Calculated properties

Q: What does r²SCAN molecular dynamics give for the recoil ejection of H from the surface of Si(100)-(2×1), with one H on each dimer atom, then modified (added HCl: 3.4 per nm²) (kick along the outward normal to the H atom, which has 1 H-Si bond to the surface and lies 2.10 Å below the highest atom, 1.18 nm² cell at 0 K) (remark: not checked against measurements)?
A: The est. post-escape outward K.E. of H (recoil energy 3.711 eV) is 0.10 eV and the est. post-escape outward K.E. of H (recoil energy 5.193 eV) is 1.63 eV.